## Cu3Au-type Pt3Zr
DFT-HSE06 results
D(E) averaged from about 0.2 eV below to about 0.2 eV above E_F: 0.095 states/eV per atom